Calculated properties

crystal; space group; case; theory; remark; electronic density of states near the Fermi level (within about 0.2 eV) [states/eV per atom]
ScZrSi; P4/nmm; (100) surface, 4.0 Å film; r²SCAN+rVV10; -; 1.743
tetragonal IrRu2Sc3; P4/mmm; -; HSE; -; 0.360
(001)-oriented monoclinic Ga2Ni4Y2Sr surface; C2/m; film 7.8 angstroms in thickness; r²SCAN; doubtful; 0.641
BaAg2GaGe; -; (100) film, about 9 Å thick (on the ordered crystal's own axes); AM05; -; 0.591